Calculated properties

Task: estimate the DD-r2SCAN result for an Ir-for-Ti substitution in rutile titanium dioxide (No. 136) (total magnetization (μB): 2 for q = +1, 1 for q = 0) (remark: depends on the cell's size; such values missed their lab check).
Answer: vertical emission energy for radiative capture of an electron by the defect in charge state +1 1.19 eV and vertical photoionization energy for electron emission from charge state 0 2.57 eV

Q: What does DD-r2SCAN give for an O–vacancy defect pair (O_C–V_C) in 4H-silicon carbide (first defect on the hexagonal (h) and second on the cubic (k) C site, net magnetic moment 0 μB when the charge is +2 and 1 μB when it is +1) (remark: such values missed their lab check)?
A: The vertical emission energy for radiative capture of an electron by the defect in charge state +2 is 1.55 eV, the vertical photoionization energy for electron emission from charge state +1 is 2.70 eV, the vertical emission energy for radiative capture of a hole by the defect in charge state +1 is 0.80 eV and the vertical optical transition energy for hole ionization at q = +2 is 1.95 eV.

Task: estimate the HISS result for a Se-for-O substitution in baddeleyite (zirconium dioxide) (3-fold Zr-coordinated O site, mean distance 2.09 Å, total magnetic moment 0 μB for q = +4 and 1 μB for q = +3, metastable configuration for q = +4) (remark: it has rearranged away from the named sites; one charge is never the lowest (negative U); such values missed their lab check).
Answer: vertical emission energy for radiative capture of an electron by the defect in charge state +4 1.74 eV and vertical photoionization energy for electron emission from charge state +3 5.81 eV

Q: What does r²SCAN give for a Ga–vacancy defect pair (Ga_Hf–V_O) in HZO (No. 7) (on the O sublattice with 2 Hf and 1 Zr neighbours, average bond length 2.11 Å, total magnetization 0 μB for q = -1 and 1 μB for q = -2) (remark: the host also self-traps holes; such energies were too low in their lab check)?
A: The vertical emission energy for radiative capture of a hole by the defect in charge state -2 is 3.44 eV.

Task: estimate the HISS result for Sn on Hf's site in HfSiO4 (I41/amd) (net spin 1 μB at charge -1 and 0 μB at charge -2) (remark: one charge is never the lowest (negative U); such values missed their lab check).
Answer: vertical emission energy for radiative capture of an electron by the defect in charge state -1 0.99 eV, vertical photoionization energy for electron emission from charge state -2 3.82 eV, vertical emission energy for radiative capture of a hole by the defect in charge state -2 4.38 eV and vertical optical transition energy for hole ionization at q = -1 7.21 eV

Task: estimate the DD-r2SCAN result for a Ti-for-Zn substitution in zinc selenide (total magnetization (μB): 0 for q = +2, 1 for q = +1) (remark: such values missed their lab check).
Answer: vertical emission energy for radiative capture of an electron by the defect in charge state +2 1.94 eV, vertical photoionization energy for electron emission from charge state +1 2.74 eV, vertical emission energy for radiative capture of a hole by the defect in charge state +1 0.07 eV and vertical optical transition energy for hole ionization at q = +2 0.87 eV

Q: What does HISS give for an As–B defect pair (As_N–B_Ga) in gallium nitride (total magnetization (μB): 1 for q = +1, 0 for q = 0) (remark: such values missed their lab check)?
A: The vertical emission energy for radiative capture of an electron by the defect in charge state +1 is 2.26 eV, the vertical photoionization energy for electron emission from charge state 0 is 3.85 eV, the vertical emission energy for radiative capture of a hole by the defect in charge state 0 is 0.20 eV and the vertical optical transition energy for hole ionization at q = +1 is 1.80 eV.

Task: estimate the r²SCAN result for a C–vacancy defect pair (C_O–V_O) in β-gallium(III) oxide (at O sites with 3 Ga neighbors (average 1.91 Å) and 4 Ga neighbors (average 2.01 Å), spin moment 1 μB in the +1 charge state and 0 μB in the 0 charge state, with the 0 charge state in a metastable structure) (remark: one charge is never the lowest (negative U); a lower electronic state was found; the host also self-traps holes; such energies were too low in their lab check).
Answer: vertical emission energy for radiative capture of a hole by the defect in charge state 0 1.47 eV

Q: What does HSE06 give for a C–vacancy defect pair (C_O–V_O) in α-aluminum oxide (total magnetic moment 0 μB for q = +2 and 1 μB for q = +1, metastable configuration at q = +2) (remark: a lower electronic state was found; such energies were too low in their lab check)?
A: The vertical emission energy for radiative capture of an electron by the defect in charge state +2 is 2.14 eV, the vertical photoionization energy for electron emission from charge state +1 is 6.90 eV, the vertical emission energy for radiative capture of a hole by the defect in charge state +1 is 1.21 eV and the vertical optical transition energy for hole ionization at q = +2 is 5.98 eV.

Task: estimate the r²SCAN result for a Zn-for-In substitution in bixbyite indium(III) oxide (No. 206) (6-fold O-coordinated In site, mean distance 2.19 Å, total magnetic moment 1 μB for q = 0 and 0 μB for q = -1, metastable configuration for q = 0) (remark: the same atoms are lower as another defect; such energies were too low in their lab check).
Answer: vertical emission energy for radiative capture of an electron by the defect in charge state 0 0.64 eV

Task: estimate the HISS result for a Fe-for-La substitution in hexagonal lanthana (total magnetization (μB): 7 for q = +2, 6 for q = +1) (remark: such values missed their lab check).
Answer: vertical emission energy for radiative capture of an electron by the defect in charge state +2 3.39 eV and vertical photoionization energy for electron emission from charge state +1 5.89 eV

Task: estimate the HSE06 result for an Ir-for-Ga substitution in gallium arsenide (total magnetization (μB): 2 for q = 0, 3 for q = -1) (remark: the spin is unsure; such energies were too low in their lab check).
Answer: vertical emission energy for radiative capture of an electron by the defect in charge state 0 0.36 eV, vertical photoionization energy for electron emission from charge state -1 0.65 eV, vertical emission energy for radiative capture of a hole by the defect in charge state -1 0.70 eV and vertical optical transition energy for hole ionization at q = 0 0.99 eV